Computed values

Crystal & Symmetry & Case & Method & Remark & Result \\
\hline
AlGaNdO6Tb(100) & #4 & against: GaN & HSE06, as a correction to r2SCAN & a learned potential puts a cut that couldn't be used 0.15 J/m² lower; 4f levels left out & ionisation potential at the HSE06 level 7.26 eV; E_vac − EC (HSE06) 0.43 eV \\
Li6MgTe4 & P42/nmc & (201) surface, against: InP & HSE06, as a correction to r2SCAN+rVV10 & - & ionisation potential at the HSE06 level 5.12 eV; E_vac − EC (HSE06) 1.78 eV \\
AsBa2F(111) & #61 & - & HSE06, as a correction to r2SCAN+rVV10 & about 0.5 eV more on a face of like energy & ionisation potential at the HSE06 level 2.54 eV; electron affinity χ of the lowest-energy surface calculated with HSE06 0.56 eV \\
chalcopyrite As2CdGe(110) & - & against: TiO2 & HSE06, with the vacuum from r2SCAN+rVV10 & - & ionisation potential at the HSE06 level 5.10 eV; E_vac − EC (HSE06) 4.58 eV \\
CuLuO2(01-12) & #166 & against: GaAs & HSE06, as a correction to r2SCAN+rVV10 & - & ionisation potential at the HSE06 level 5.49 eV; E_vac − EC (HSE06) 1.64 eV \\
HgINO3(001) & #62 & - & HSE06, with the vacuum from r2SCAN+rVV10 & - & ionisation potential at the HSE06 level 7.44 eV; electron affinity χ of the lowest-energy surface calculated with HSE06 3.76 eV \\
Cd3SeTe2(010) & #9 & - & HSE06, as a correction to r2SCAN+rVV10 & - & ionisation potential at the HSE06 level 5.87 eV; E_vac − EC (HSE06) 4.41 eV \\
Ca2LuTaO6 & Pc & (010) surface, against: GaAs & HSE06, as a correction to r2SCAN & - & ionisation potential at the HSE06 level 7.17 eV; E_vac − EC (HSE06) 1.03 eV \\
alpha-O5TiY2(210) & - & against: GaAs & HSE06, as a correction to r2SCAN & - & ionisation potential at the HSE06 level 7.30 eV; E_vac − EC (HSE06) 2.11 eV \\
NiSe2O7 & P21 & (001) surface & HSE06, as a correction to r2SCAN+U+rVV10 & - & ionisation potential at the HSE06 level 9.85 eV; electron affinity χ of the lowest-energy surface calculated with HSE06 5.36 eV \\
KNbO3(100) & #99 & against: water & HSE06, as a correction to r2SCAN+rVV10 & about 1.8 eV more on a face of like energy; a learned potential puts a cut that couldn't be used 0.21 J/m² lower & ionisation potential at the HSE06 level 5.62 eV; E_vac − EC (HSE06) 2.71 eV \\
ordered ZnSn0.5Ge0.5N2(010) & #31 & - & HSE06, as a correction to r2SCAN+rVV10 & - & ionisation potential at the HSE06 level 6.08 eV; electron affinity χ of the lowest-energy surface calculated with HSE06 4.11 eV \\